Computed values

compound & case & method & remark & O vacancy filling energy relative to ½F2 (q = 0 empty, q = +1 filled, E_F at the CBM, negative if exothermic) [eV] & O vacancy filling energy relative to ½F2 (q = +2 empty, q = +1 filled, E_F at the CBM, negative if exothermic) [eV] \\
\hline
amorphous InGaZnO4 with one O atom replaced by F & original local environment of the O site: 1 Ga at 1.86 Å, 1 In at 2.17 Å, 2 Zn at 2.18 and 2.19 Å & DFT-r2SCAN & a learned potential made the glass; not checked against measurements; one site in one model & -4.70 & -4.27 \\